Computed values

formula  symmetry  functional  result
Cr$_{3}$Rh$_{4}$Ge  I4/mmm  r2SCAN meta-GGA  chromium 3d density of states at the Fermi energy per eV per chromium atom 0.82; rhodium 4d density of states at the Fermi energy per eV per rhodium atom 0.56; germanium 4s density of states at the Fermi energy per eV per germanium atom 0.068; germanium 4p density of states at the Fermi energy per eV per germanium atom 0.21
Y$_{2}$Ni$_{2}$Pt$_{5}$Al  P4/mbm  r2SCAN meta-GGA  yttrium 4d density of states at the Fermi energy per eV per yttrium atom 0.33; nickel 3d density of states at the Fermi energy per eV per nickel atom 0.83; platinum 5d density of states at the Fermi energy per eV per platinum atom 0.39; aluminum 3p density of states at the Fermi energy per eV per aluminum atom 0.55
Ca$_{8}$InSn$_{2}$  C2/m  r2SCAN meta-GGA  calcium 3d density of states at the Fermi energy per eV per calcium atom 0.41; indium 5s density of states at the Fermi energy per eV per indium atom 0.020; indium 5p density of states at the Fermi energy per eV per indium atom 0.23; tin 5s density of states at the Fermi energy per eV per tin atom 0.014; tin 5p density of states at the Fermi energy per eV per tin atom 0.10
Ti4Ta4W3  C2/m  r2SCAN meta-GGA  titanium 3d density of states at the Fermi energy per eV per titanium atom 1.06; tantalum 5d density of states at the Fermi energy per eV per tantalum atom 0.69; tungsten 5d density of states at the Fermi energy per eV per tungsten atom 0.38